Simulation summary

Q: What does r2SCAN+rVV10 on rescaled r2SCAN geometries give for Br trapped at a vacancy of Si in RhSi (Pnma) (remark: not checked against measurements; the lowest interstitial has a host atom off its site, which may take a high barrier to reach; the small cell strains the interstitial, raising its energy)?
A: The log₁₀(N_vac/N_host) for a trapped Br fraction of 0.5 at T = 100 °C is -73.5, the log₁₀(N_vac/N_host) for a trapped Br fraction of 0.5 at T = 400 °C is -40.6 and the log₁₀(N_vac/N_host) for a trapped Br fraction of 0.5 at T = 800 °C is -25.4.

Q: What does PBEsol on rescaled r2SCAN geometries give for the V_Ti–Br complex in Ti₅Si₃ (P6₃/mcm, No. 193) (the lowest of the inequivalent Ti sites) (remark: not checked against measurements; includes the vacancy's move to another kind of site)?
A: The log₁₀(N_vac/N_host) for a trapped Br fraction of 0.5 at T = 100 °C is -6.0, the log₁₀(N_vac/N_host) for a trapped Br fraction of 0.5 at T = 400 °C is -4.1 and the log₁₀(N_vac/N_host) for a trapped Br fraction of 0.5 at T = 800 °C is -3.1.